First-principles data

r²SCAN run on BaIrAl₃ in Imma, no. 74 finished: computed band gap = 0.0 eV
r²SCAN+rVV10 run on C₁₀H₁₄N₂O₂S in P-1, no. 2 finished: elastic constant (C11) = 20.0 GPa, elastic constant (C12) = 10.1 GPa, elastic constant (C13) = 6.7 GPa, elastic constant (C22) = 19.5 GPa, elastic constant (C23) = 7.6 GPa, elastic constant (C33) = 16.8 GPa
r²SCAN+U run on Cs₂UI₄Cl₂ in C2/m, no. 12 finished: field gradient Vzz (Cs) = 1.33 ×10²¹ V/m², field gradient's asymmetry (Cs) = 0.75, quadrupole coupling size (Cs) = 0.110 MHz, highest NQR line (Cs) = 0.022 MHz, field gradient Vzz (I) = 14.7 ×10²¹ V/m², field gradient's asymmetry (I) = 0.37
r²SCAN run on RbAl(SO4)2 in C2/m finished: hole mass (along b) = 1.4 m_e, hole mass (at 2° from [10−1]) = 8.2 m_e, hole mass (at 3° from [101]) = 33 m_e
r²SCAN run on Mg₄Pt₃ in R-3m, no. 166 finished: interband ε2 (3 eV) = 8.2, interband ε2 (5 eV) = 4.4
r²SCAN run on KCN in Pmmn, no. 59 finished: mean electron mass = 1.30 electron masses
r²SCAN run on Sr₂Pd₄In₃ in Cmce, no. 64 finished: electrons per atom (filled shells, Pd 4d) = 9.5, band centre from the Fermi level (filled shells, Pd 4d) = -3.00 eV, electrons per atom (filled shells, In 5s) = 1.3, band centre from the Fermi level (filled shells, In 5s) = -5.82 eV, electrons per atom (filled shells, In 5p) = 2.3, band centre from the Fermi level (filled shells, In 5p) = -2.61 eV
r²SCAN+rVV10 shifted to the HSE06 gap run on CsMnPuS₃ in Cmcm, no. 63 finished: computed onset above band gap = 0.64 eV, onset of direct absorption at 10 per μm = 2.76 eV, direct absorption at 589 nm = 0.00 per μm, efficiency of an ideal solar cell 0.5 μm thick by direct absorption = 10.1 %
r²SCAN run on BaPd6Ga4 in P-6m2 finished: interband ε2 (0.5 eV) = 55, interband ε2 (0.75 eV) = 50, interband ε2 (1 eV) = 39, interband ε2 (1.25 eV) = 39, interband ε2 (1.5 eV) = 24, interband ε2 (2 eV) = 16
r²SCAN run on Na₂S₂O₆·2H₂O in Pnma, no. 62 finished: elastic constant (C44) = 22.6 GPa, elastic constant (C55) = 16.9 GPa, elastic constant (C66) = 16.0 GPa
r²SCAN run on Sc₂Ni₃Rh₃ in Pmmm, no. 47 finished: volume = 14 Å³ per atom
r²SCAN run on ordered Mg₀.₅Zn₀.₅Al₂ in Cmc2₁, no. 36 finished: resistivity times mean free path along worst axis = 8.42 ×10⁻¹⁶ Ω m²
r²SCAN run on YSnF7 in P21 finished: energy above hull = 8 meV/atom, cohesive energy = 5.01 eV/atom, density = 4.21 g/cm³, formation energy with spin-orbit coupling = -3.507 eV/atom
r²SCAN run on Rh₂CrGa in Fm-3m, no. 225 finished: mean Bader charge (Rh) = -0.75 e, mean Bader charge (Cr) = 0.98 e, mean Bader charge (Ga) = 0.51 e
r²SCAN run on Ba₆Ag₅Bi in Immm, no. 71 finished: volume = 35 Å³ per atom
r²SCAN run on Sn₂GeF₆ in P-1, no. 2 finished: mean electron mass = 0.91 electron masses
HSE run on C₁₀H₂₀Br₂GeS₄ in P2/c, no. 13 finished: computed band gap = 3.7 eV
r²SCAN+U run on K₂PbUBr₈ in P2/m, no. 10 finished: effective density of valence states at 300 K = 4.8e+19 per cm³, distance to the next valence band of its spin = 0.22 eV, distance to the valence top of the other spin = 0.06 eV
r²SCAN run on Cu₂HgSnS₄ in Pmn2₁, no. 31 finished: volume = 21 Å³ per atom
r²SCAN run on Mg₁₄FeGa in Amm2, no. 38 finished: nearest neighbours (Mg–Fe) = 2.89 Å, nearest neighbours (Mg–Ga) = 2.92 Å, nearest neighbours (Mg–Mg) = 3.03 Å
r²SCAN run on FeCu₂Al₃ in P4/mmm, no. 123 (remark: metallic, and in good metals electrons carry most of the heat) finished: bulk over shear modulus = 1.49, longitudinal sound speed = 6.60 km/s, transverse sound speed = 3.93 km/s, mean sound speed = 4.35 km/s, Debye temperature = 558 K, minimum lattice thermal conductivity = 1.5 W/(m K)
r²SCAN run on LaRhTe in P3m1, no. 156 finished: electrons per atom (filled shells, La 5d) = 2.1, band centre from the Fermi level (filled shells, La 5d) = -2.89 eV, electrons per atom (filled shells, La 4f) = 0.2, band centre from the Fermi level (filled shells, La 4f) = -1.79 eV, electrons per atom (filled shells, Rh 4d) = 8.5, band centre from the Fermi level (filled shells, Rh 4d) = -2.11 eV
r²SCAN+U run on SrNi₂TeO₆ in R3, no. 146 finished: energy of formation = -1.7 eV per atom
r²SCAN run on Ru₂NiSi in P4/mmm, no. 123 finished: volume = 12 Å³ per atom